DFT results

Crystal; Symmetry; Case; Functional; (0/+) CTL above the VBM [eV]; (0/+) CTL below the CBM [eV]
LaS2; Pnma, No. 62; point defect Cl_S, 8d: 0.13, 0.57, 0.24; HSE06 hybrid DFT; 1.29; 0.02